HSE06 on r2SCAN geometries run on Si3N4, recoiling N atom, β-Si3N4 structure, off the threefold axes, bonded to 3 Si, 182-atom cell at 0 K, kicked along [0.1 -0.05 -0.05 1], 38° from pointing at a bonded neighbour, on a line that passes 1.1 Å from the Si atom 1.4 Å ahead, one trajectory after a recoil of 20.6 eV (remark: not checked against measurements) finished: potential energy over the perfect crystal's (at the trajectory's highest frame) = 18.12 eV
RPBE on r2SCAN geometries run on SiO2, recoiling O atom, α-quartz structure, bonded to 2 Si, 180-atom cell at 0 K, kicked about 3° off [000-1], 45° from pointing at a bonded neighbour, on a line that passes 1.2 Å from the Si atom 1.1 Å ahead, one trajectory after a recoil of 20.6 eV (remark: not checked against measurements) finished: potential energy over the perfect crystal's (at the trajectory's highest frame) = 15.36 eV